Calculated properties

| Crystal | Symmetry | Method | Result |
|---|---|---|---|
| CuMgZn2S4 | I-42m | r2SCAN | relative change in magnetic moment per unit volumetric strain, (dM/M)/(dV/V) 4.81; bulk modulus −V(∂P/∂V) 71.9 GPa |
| CaCu4Si2 | No. 140 | r2SCAN | reflectivity for light of wavelength 450 nm 45 %; reflectivity for light of wavelength 550 nm 42 %; reflectivity for light of wavelength 633 nm 42 %; reflectivity for light of wavelength 650 nm 44 % |
| La2NTe | No. 129 | r2SCAN+rVV10 | absorption cross section per unit volume of a small sphere in water from 400 to 700 nm 7.3 μm²/μm³; absorption cross section per unit volume of a small sphere in water from 700 to 1350 nm 18 μm²/μm³ |
| Er2Rh3Si | R-3m | r2SCAN | absorption cross section per unit volume of a small sphere in water from 400 to 700 nm 14 μm²/μm³; absorption cross section per unit volume of a small sphere in water from 700 to 1350 nm 3.7 μm²/μm³ |
| V4MnRu | No. 65 | r2SCAN | vanadium 3d density of states at the Fermi energy per eV per vanadium atom 0.66; manganese 3d density of states at the Fermi energy per eV per manganese atom 0.35; ruthenium 4d density of states at the Fermi energy per eV per ruthenium atom 0.24 |
| Nb13Au3 | Amm2 | r2SCAN | plasma frequency 3.72 eV; RMS Fermi velocity 3.61 ×10⁵ m/s; ρ·λ 13.7 ×10⁻¹⁶ Ω m²; minimum plasma frequency 3.54 eV; maximum Drude plasma frequency 3.84 eV; figure of merit ρλ along the optimal transport axis 12.8 ×10⁻¹⁶ Ω m² |
| TiPd3In | No. 15 | r2SCAN | CIELAB lightness 78; a* (CIELAB colour) 2; CIELAB b* 0.00; CIELAB chroma 2 |
| Pd8PtAl2 | No. 12 | r2SCAN | palladium 4d density of states at the Fermi energy per eV per palladium atom 0.52; platinum 5d density of states at the Fermi energy per eV per platinum atom 1.13; aluminum 3p density of states at the Fermi energy per eV per aluminum atom 0.18 |
| Zr3Pd4Ge4 | No. 71 | r2SCAN | CIELAB lightness 76; a* (CIELAB colour) -1; CIELAB b* -1; CIELAB chroma 1 |
| BaCu3Zn9 | No. 12 | r2SCAN | plasma frequency 5.00 eV; RMS Fermi velocity 6.27 ×10⁵ m/s; ρ·λ 13.4 ×10⁻¹⁶ Ω m²; minimum plasma frequency 4.65 eV; maximum Drude plasma frequency 5.59 eV; figure of merit ρλ along the optimal transport axis 11.5 ×10⁻¹⁶ Ω m² |
| Te17Se12 | No. 1 | r2SCAN+rVV10 | formation energy from the elements 0.1 eV atom⁻¹ |
| AgCd2GaSe4 | No. 8 | r2SCAN+rVV10 | mean net atomic charge of Ag from Bader analysis 0.33 e; mean net atomic charge of Cd from Bader analysis 0.80 e; mean net atomic charge of Ga from Bader analysis 1.09 e; mean net atomic charge of Se from Bader analysis -0.75 e |
| Cs2CaCdAs2 | P-4m2 | r2SCAN+rVV10 shifted to the HSE06 gap | computed E_onset − E_g 0.14 eV; direct-transition absorption onset at α = 10 × 10⁴ cm⁻¹ 2.47 eV; α at 589 nm (direct transitions only) 4.7 per μm; ideal solar cell efficiency for a 0.5 μm thick absorber with direct absorption only 26.8 % |
| BaTi4Se8 | No. 166 | r2SCAN+rVV10 | elastic shear modulus 22.3 GPa; Young modulus 55.6 GPa; Poisson's ratio 0.25; density 4.54 g/cm³; bulk modulus −V(∂P/∂V) 34.9 GPa; universal anisotropy index A^U 1.7 |
| K2Mg3SiAs4 | No. 21 | r2SCAN+rVV10 shifted to the HSE06 gap | refractive index n (λ → ∞) 2.65; electronic part of the relative permittivity (ε_el) 7.03; index of refraction n for 589 nm light 3.13; long-wavelength refractive-index anisotropy 0.094; optical anisotropy Δn (589 nm) 0.030; direct-transition absorption onset at α = 1 × 10⁴ cm⁻¹ 2.16 eV |
| LaRhPtGa2 | No. 129 | r2SCAN | principal component of the electric field gradient at the lanthanum site 1.21 ×10²¹ V/m²; quadrupole asymmetry parameter for lanthanum 0.00; unsigned quadrupole coupling constant (QCC) of La 6.01 MHz; highest La NQR frequency 1.29 MHz; principal component of the electric field gradient at the rhodium site 9.39 ×10²¹ V/m²; quadrupole asymmetry parameter for rhodium 0.00 |
| BaBeUN3 | No. 11 | r2SCAN | largest sphere-integrated spin magnetisation 0.89 μ_B |
| La2Pt3GaSn4 | P-4m2 | r2SCAN | La 5d electron count per atom (filled states) 2.1; La 5d-band center vs. E_F (occupied states) -2.42 eV; La 4f electron count per atom (filled states) 0.2; La 4f-band center vs. E_F (occupied states) -1.66 eV; Pt 5d electron count per atom (filled states) 9.0; Pt 5d-band center vs. E_F (occupied states) -3.64 eV |
| Y2Se2S | No. 12 | r2SCAN+rVV10 | formation energy relative to the convex hull 73 meV/atom; cohesive energy E_c 5.64 eV atom⁻¹; density 4.34 g/cm³ |
| BiSbAs | No. 8 | HSE06 | computed energy gap 0.0 eV |
| Ba2Sr8Ca | No. 12 | r2SCAN | Sr–Ca nearest-neighbor distance 4.03 Å; Sr–Sr nearest-neighbor distance 4.14 Å; Ba–Sr nearest-neighbor distance 4.24 Å |
| YNiSiC | P4/nmm | r2SCAN | real part of the relative permittivity at 633 nm 2.0; dielectric loss factor ε″ at 633 nm wavelength 11 |
| FeCo7 | No. 225 | r2SCAN | Co–Co nearest-neighbor distance 2.49 Å; Fe–Co nearest-neighbor distance 2.49 Å |
| Ba2SrSc2O6 | No. 139 | r2SCAN | electron mass m* in the basal (ab) plane 0.94 m_0 |